DFT results

DFT-PBEsol gives B2NP in No. 156 an average electron effective mass of 0.41 m₀.
DFT-PBEsol gives SnAl2ZrO6 in No. 155 (4.5 GPa) a V/N of 10.0 Å³ per atom.
optB88-vdW gives PtReSe4 in No. 10 an E_f of -0.10 eV atom⁻¹.
DFT-PBEsol gives cubic BaSnO3 (initial symmetry P4mm) a total energy with respect to the Pm-3m structure of 0.00 meV per atom, a ν_VRH of 0.234, a polycrystalline longitudinal sound velocity of 6.238 km s⁻¹, a polycrystalline shear wave velocity of 3.676 km s⁻¹ and a Debye temperature derived from elastic moduli of 501.8 K. Experimentally, it has a Poisson's ratio of 0.22 (cubic, ceramic), a longitudinal speed of sound of 6373 m/s (cubic, ceramic, about 95% dense, ultrasonic pulse-echo), a transverse speed of sound of 3333 m/s (cubic, single crystal, 298 K, flux-grown) and a Debye temperature of 497 K (cubic, single crystal, calorimetric).